When triclinic Gd3CuO6 (P-1, #2) is calculated with r2SCAN+U+rVV10, the bulk modulus is 142 GPa.
We ran r2SCANh on orthorhombic K2PtAs2 (Cmcm, #63) and found that its magnetic moment is 0.00 μB/atom.
We ran PBEsol+DMFT at 600 K, paramagnetic on CuSiO3 (Pmma) (double counting: following, bands: pbesol, kelvin: 600) and found that its paramagnet's largest lasting local moment along one axis by DMFT is 0.87 μB and its largest instantaneous local moment along one axis by DMFT is 0.94 μB.
We ran r²SCAN on cubic CaPd3 (Pm-3m, #221) and found that its formation energy is -0.53 eV/atom.
We ran r²SCAN on SrMnN2 (P21/c) and found that its shear modulus is 28 GPa and its Young's modulus is 75 GPa.
When monoclinic BaP2 (P21/c, #14) is calculated with r²SCAN, the shear modulus is 23 GPa and the Young's modulus is 57 GPa.
When CeSiO4 (I41/amd) is calculated with r²SCAN, the density is 5.06 g/cm³, the energy above competing phases is 22 meV/atom and the cohesive energy is 6.68 eV/atom.
We ran GW (G0W0 from HSE06) on rhombohedral Cs2AgAlF6 (R-3m, #166) and found that its theoretical band gap is 7.82 eV.
We ran spin-polarised G0W0 from r2SCAN (with r2SCAN+U's spin-orbit coupling added) on trigonal Mn3Nb6O11 (P-3m1, #164) (start: r²SCAN) and found that its band gap by G0W0 from r2SCAN with spin-orbit coupling is 1.11 eV, its splitting of the conduction edge between the spins by G0W0 from r2SCAN with spin-orbit coupling is 0.00 eV and its margin from the conduction edge up to the lowest empty d level by G0W0 from r2SCAN with spin-orbit coupling is 0.00 eV.
When monoclinic Mg5VO6 (C2/m, #12) is calculated with HSE, the largest atomic moment is 2.23 μB, the magnetisation is 0.00 T and the lead of parallel spins over the best other order is -4 meV per magnetic atom.
We ran r²SCAN on tetragonal PbVO3(001) surface (P4mm, #99) (remark: may be polar) and found that its surface energy is 0.66 J/m2.
We ran r²SCAN on a (210)-oriented surface of orthorhombic Ni3B (trinickel boride) (Pnma, #62) (no spin) and found that its surface energy is 2.82 J/m2.
We ran r²SCAN on Ba4AlSbO8 (Cmmm) and found that its bulk modulus is 104 GPa.
We ran LAK on antifluorite dimagnesium silicide and found that its magnetic moment is 0.00 μB/atom.
We ran r2SCAN+DMFT at 600 K with J = 0.5 eV and a fixed double counting, paramagnetic on D8₈ Mn5Si3 (j: 0.5, double counting: fixed, bands: r2scan, kelvin: 600) and found that its paramagnet's gap by DMFT is 0.0 eV, its mass enhancement by DMFT is 1.50, its electronic heat capacity coefficient γ by DMFT, per formula unit is 31.1 mJ/(mol K²), its paramagnet's largest lasting local moment along one axis by DMFT is 0.48 μB and its largest instantaneous local moment along one axis by DMFT is 1.88 μB. Experimentally, Mn5Si3 (P63/mcm) has a band gap of 0 eV (metallic, no gap).
We ran r²SCAN on trigonal NbVSnC (P-3m1, #164) (no spin) and found that its bulk modulus is 159 GPa.
When monoclinic La2CuFeO6 (P21/c, #14) is calculated with HSE, the theoretical band gap is 1.15 eV.
We ran r²SCAN on monoclinic Y2GaSn(111) surface (P21/m, #11) and found that its surface energy is 1.01 J/m2.
We ran PBEsol+DMFT at 600 K with a fixed double counting on orthorhombic Y5Co5Ga (Cmcm, #63) and found that its magnetic ions' share of the states at the poorer edge of the gap by DMFT, taken as 0 if there is no gap or a wide band sets it is 0.00 %.
We ran r2SCAN+DMFT at 600 K with a fixed double counting, paramagnetic on B2 NiAl (Pm-3m) and found that its paramagnet's gap by DMFT is 0.0 eV. As measured, it has a band gap of 0 eV (CsCl structure, metallic, no gap).
When cubic Mn2Co21B6 (Fm-3m, #225) is calculated with r²SCAN, the magnetic moment is 1.25 μB/atom.
When tetragonal Zr3S(141) surface (P42/n, #86) is calculated with r²SCAN, the work function is 3.66 eV.
When Ba2Ni3N2 (Aea2) is calculated with r²SCAN (remark: the magnetic order is undecided), the magnetic moment is 0.17 μB/atom.
We ran r²SCAN on the (110) surface of BaYTl2 (P4/mmm) and found that its surface energy is 0.59 J/m2.